DFT results

Calculations on Zr₂PbSiO₈ [I4̄m2, tetragonal] (uniaxial [001] strain of +2.4%) with r2SCAN yield a theoretical minimum direct band gap of 2.559 eV.
Calculations on Sb₄S₄BrI₃ [Pm, monoclinic] with PBE+D3(BJ) yield a theoretical minimum direct band gap of 1.489 eV.
With PBEsol, we obtain for Sn₅SSe₉ [P3m1, trigonal] a theoretical minimum direct band gap of 0.699 eV.
Calculations on H2YGaO4 [Pm] (-3% biaxial strain in the (001) plane) with GW (G₀W₀@PBE) yield a theoretical minimum direct band gap of 5.371 eV.